We ran GGA-PBEsol on Ag$_2$Al (Cm, no. 8) and found that its DOS near E$_F$ (about ±0.2 eV) is 0.255 states/eV per atom.

When the (110) facet of HfTi$_2$C$_2$N (I4mm, no. 107) (8.8 Å film) is calculated with HSE06, the DOS near E$_F$ (about ±0.2 eV) is 0.179 states/eV per atom.